First-principles data

Q: What does dielectric-dependent PBE0 give for a-Al0.8Ho0.2O1.5 deposited on GaN (remark: a learned potential made the glass; 4f levels left out)?
A: The calculated energy gap of the insulator is 6.77 eV.

Q: What does dielectric-dependent PBE0 give for a-SiO1.71N0.19 deposited on 4H-SiC (remark: a learned potential made the glass)?
A: The calculated energy gap of the insulator is 8.55 eV.

Q: What does dielectric-dependent PBE0 give for a-Nb0.8Si0.2O2.4 deposited on 4H-SiC (remark: a learned potential made the glass)?
A: The calculated energy gap of the insulator is 5.70 eV.

Task: estimate the dielectric-dependent PBE0 result for a-BO1.09N0.27 deposited on GaN (remark: a learned potential made the glass).
Answer: calculated energy gap of the insulator 8.37 eV

Q: What does dielectric-dependent PBE0 give for a-Si0.8Lu0.2O1.9 deposited on GaN (remark: a learned potential made the glass)?
A: The calculated energy gap of the insulator is 8.37 eV.

Q: What does dielectric-dependent PBE0 give for a-Si0.6Sc0.4O1.8 deposited on GaN (remark: a learned potential made the glass)?
A: The calculated energy gap of the insulator is 7.85 eV.

Task: estimate the dielectric-dependent PBE0 result for a-Ga0.7Si0.3O1.65 deposited on 4H-SiC (remark: a learned potential made the glass).
Answer: calculated energy gap of the insulator 6.03 eV

Q: What does dielectric-dependent PBE0 give for a-Y0.5Zr0.5O1.07N0.46 deposited on 4H-SiC (remark: a learned potential made the glass)?
A: The calculated energy gap of the insulator is 4.02 eV.

Q: What does dielectric-dependent PBE0 give for a-Ge0.5Nb0.5O1.93N0.21 deposited on 4H-SiC (remark: a learned potential made the glass)?
A: The calculated energy gap of the insulator is 5.50 eV.

Task: estimate the dielectric-dependent PBE0 result for a-Y0.8Sm0.2O1.5 deposited on GaN (remark: a learned potential made the glass; 4f levels left out).
Answer: calculated energy gap of the insulator 5.47 eV

Task: estimate the dielectric-dependent PBE0 result for a-Hf0.9Sr0.1O1.9 deposited on 4H-SiC (remark: a learned potential made the glass).
Answer: calculated energy gap of the insulator 6.13 eV

Task: estimate the dielectric-dependent PBE0 result for a-Mg2Y2O5 deposited on 4H-SiC (remark: a learned potential made the glass).
Answer: calculated energy gap of the insulator 5.67 eV

Q: What does dielectric-dependent PBE0 give for amorphous Si0.9P0.1O2.05 on GaN (remark: a learned potential made the glass)?
A: The calculated energy gap of the insulator is 9.72 eV.

Q: What does dielectric-dependent PBE0 give for a-Si0.9B0.1O1.95 deposited on GaN (remark: a learned potential made the glass)?
A: The calculated energy gap of the insulator is 10.0 eV.

Q: What does dielectric-dependent PBE0 give for amorphous Be0.8Zr0.2O1.2 on GaN (remark: a learned potential made the glass)?
A: The calculated energy gap of the insulator is 7.11 eV.

Task: estimate the dielectric-dependent PBE0 result for a-Ca0.8B0.2O1.1 deposited on GaN (remark: a learned potential made the glass).
Answer: calculated energy gap of the insulator 5.47 eV